Computed values

Q: What does DD-PBE0 on HSE06 geometries give for the C_{Si}-N_{Si} complex in c-silicon (charge 0, spin 1/2, about C3v symmetry, nucleus: Si with 4 Si at 2.35 to 2.36 Å, 4.03 Å from the atom with the most spin, mean of 3 alike) (remark: sensitive to the k-mesh)?
A: The net spin on the atom (in its Voronoi cell) is 0.003 electrons.

Q: What does DD-PBE0 on HSE06 geometries give for the Fᵢ-Fᵢ complex in 4H-silicon carbide (4H polytype, charge -1, spin 1/2, about Cs symmetry, nucleus: Si with 4 C at 1.85 to 1.89 Å, 4.41 Å from the atom with the most spin) (remark: this charge is never the stable one)?
A: The net spin on the atom (in its Voronoi cell) is 0.005 electrons.

Q: What does r2SCAN on HSE06 geometries give for V_{O} in ferroelectric orthorhombic hafnium oxide (charge -1, spin 1/2, on the O site with 4 Hf at a mean 2.18 Å, about C1 symmetry, nucleus: Hf with 6 O at 2.04 to 2.23 Å, 3.38 Å from the atom with the most spin) (remark: the electron may be partly the host's own)?
A: The net spin on the atom (in its Voronoi cell) is 0.131 electrons.

Task: estimate the HSE result for C on Si's site next to interstitial Cu in alpha-quartz SiO2 (P3221) (charge +2, spin 1/2, about C1 symmetry, nucleus: Cu with 3 O at 1.80 to 2.14 Å and 1 Si at 2.61 Å, part of the defect and with the most spin).
Answer: net spin on the atom (in its Voronoi cell) 0.746 electrons, net s spin on the atom (in its PAW sphere) 0.039 electrons, net p spin on the atom (in its PAW sphere) 0.002 electrons and net d spin on the atom (in its PAW sphere) 0.686 electrons